First-principles data

Calculations on the etch step (*Ge)(*GeH)2GeCl + HCl(g) → (*GeH)2GeCl2 + *GeH (HCl breaking the Ge-Ge back bond) on Ge(110) surface with each topmost Ge atom bonded to one H atom (1.36 nm² cell) with r²SCAN+rVV10 (remark: so low a frequency is only rough) yield a lower-bound value of the transition structure's imaginary frequency of 184 cm-1.

Calculations on the etch step CF3I(g) → CF3 (on 1 O) + I (on 1 Ge) (CF3I breaking its C-I bond) on GeO2(110) (rutile, P4_2/mnm, clean surface) (1.07 nm² cell) with r²SCAN+rVV10 (remark: sensitive to the slab's thickness; so low a frequency is only rough) yield a lower-bound value of the transition structure's imaginary frequency of 196 cm-1.